DFT results

V8Ru3Pd (space group P4/mmm, tetragonal) | PET-OMat-S (machine-learned potential) | elastic constant C44 80.23 GPa | Poisson's ratio (Hill average) 0.326 | longitudinal speed of sound in a polycrystal 6.125 km/s | transverse speed of sound in a polycrystal 3.112 km/s | elastic Debye temperature 434.8 K
WPd4 (space group I4/m) | EAM (force field) | elastic constant C44 58.98 GPa | Poisson's ratio (Hill average) 0.397 | longitudinal speed of sound in a polycrystal 3.981 km/s | transverse speed of sound in a polycrystal 1.647 km/s | elastic Debye temperature 222.3 K
SrB2O3F2 (space group P31m, trigonal) | SevenNet-0 (machine-learned potential) | elastic constant C44 32.23 GPa | Poisson's ratio (Hill average) 0.211 | longitudinal speed of sound in a polycrystal 5.920 km/s | transverse speed of sound in a polycrystal 3.583 km/s | elastic Debye temperature 541.0 K
CsYCdCl6 (space group P312, trigonal) | MACE-MPA-0 (machine-learned potential) | elastic constant C44 3.85 GPa | Poisson's ratio (Hill average) 0.282 | longitudinal speed of sound in a polycrystal 2.427 km/s | transverse speed of sound in a polycrystal 1.338 km/s | elastic Debye temperature 132.7 K
ordered Cd0.5Zn0.5BeS2 (space group P3m1, trigonal) | SevenNet-l3i5 (machine-learned potential) | elastic constant C44 24.77 GPa | Poisson's ratio (Hill average) 0.323 | longitudinal speed of sound in a polycrystal 5.607 km/s | transverse speed of sound in a polycrystal 2.865 km/s | elastic Debye temperature 361.9 K
Ca2MgAg4Al3 (space group P-4m2, tetragonal) | MACE-MPA-0 (machine-learned potential) | elastic constant C44 19.51 GPa | Poisson's ratio (Hill average) 0.372 | longitudinal speed of sound in a polycrystal 3.976 km/s | transverse speed of sound in a polycrystal 1.797 km/s | elastic Debye temperature 216.4 K
CaCu (space group Pm-3m), on the lattice of CaZn | DFT-HSE06 | elastic constant C44 13.02 GPa | Poisson's ratio (Hill average) 0.252 | longitudinal speed of sound in a polycrystal 3.624 km/s | transverse speed of sound in a polycrystal 2.088 km/s | elastic Debye temperature 234.1 K
MoVGaC (space group P-3m1, trigonal) | PET-OMat-S (machine-learned potential) | elastic constant C44 130.9 GPa | Poisson's ratio (Hill average) 0.242 | longitudinal speed of sound in a polycrystal 6.411 km/s | transverse speed of sound in a polycrystal 3.742 km/s | elastic Debye temperature 529.1 K
Rb3RhO4 (space group I4/mmm) | MACE-MPA-0 (machine-learned potential) | elastic constant C44 9.69 GPa | Poisson's ratio (Hill average) 0.285 | longitudinal speed of sound in a polycrystal 3.538 km/s | transverse speed of sound in a polycrystal 1.940 km/s | elastic Debye temperature 234.9 K
CoNi2Sn3 (space group P-3m1, trigonal), lattice parameters set to CoNi2Al3 values | PET-OMat-S (machine-learned potential) | elastic constant C44 81.53 GPa | Poisson's ratio (Hill average) 0.406 | longitudinal speed of sound in a polycrystal 6.833 km/s | transverse speed of sound in a polycrystal 2.713 km/s | elastic Debye temperature 400.6 K
Lu6TeO12 (space group R-3, rhombohedral) | SevenNet-l3i5 (machine-learned potential) | elastic constant C44 83.10 GPa | Poisson's ratio (Hill average) 0.294 | longitudinal speed of sound in a polycrystal 5.285 km/s | transverse speed of sound in a polycrystal 2.856 km/s | elastic Debye temperature 404.3 K
SrB2PtO6 (space group R-3, rhombohedral) | SevenNet-0 (machine-learned potential) | elastic constant C44 36.81 GPa | Poisson's ratio (Hill average) 0.326 | longitudinal speed of sound in a polycrystal 5.378 km/s | transverse speed of sound in a polycrystal 2.735 km/s | elastic Debye temperature 399.6 K